When the RhIr2Te6(100) surface (C2/m, #12) (10.0 Å slab) is calculated with WC, the density of states within about 0.2 eV of the Fermi energy is 0.507 states/eV per atom. When the Sc2HfIr3(110) surface (P4/mmm, #123) (6.6 Å slab) is calculated with DFT (r2SCAN) (remark: doubtful), the density of states within about 0.2 eV of the Fermi energy is 0.622 states/eV per atom. When Pb incorporated on the Cu sublattice in chalcopyrite CuBS2 (doped with 10% lead) is calculated with r²SCAN+rVV10 (remark: doubtful), the net spin magnetisation per cell is 0.262 μB and the maximum spin magnetic moment on a single atom is 0.030 μB. We ran DFT (PBEsol) on Cu incorporated on the Zn sublattice in orthorhombic ZnSiN2 (1/8 substitution) and found that its net spin magnetisation per cell is 1 μB and its maximum spin magnetic moment on a single atom is 0.466 μB. When the (110) surface of HfNbMn2 (P4/mmm) (4.3 Å film) is calculated with PBEsol+SOC, the WF is 4.2 eV. When the BaRhGe3(100) surface (I4mm, #107) (11.3 Å slab) is calculated with WC, the density of states within about 0.2 eV of the Fermi energy is 0.491 states/eV per atom. We ran HSE12 on the RhCu5(10-10) surface (R32, #155) (7.6 Å slab) and found that its calculated band-gap energy is 0.0 eV. We ran DFT (PBEsol) on YRuSi (P4/nmm, #129) and found that its average volume per atom is 19 A^3/atom. When the TbCuSb2(100) surface (P4/nmm, #129) (8.6 Å slab) is calculated with DFT (PBEsol), the WF is 4.0 eV. When the Ba2IrO4(001) surface (I4/mmm, #139) (13.2 Å slab) is calculated with DFT (PBEsol), the density of states within about 0.2 eV of the Fermi energy is 0.519 states/eV per atom. When the Cd3Hg2S3Se2(100) surface (C2, #5) (14.1 Å slab) is calculated with DFT (PBEsol), the surface energy σ is 0.5 J m⁻². When neutral Zr on the Mn site in HfZrMnFe (F-43m, #216) (32-atom cell, μi = μi(pure element)) is calculated with MACE-MPA-0 (machine-learned potential), the defect formation energy is 1.9 eV.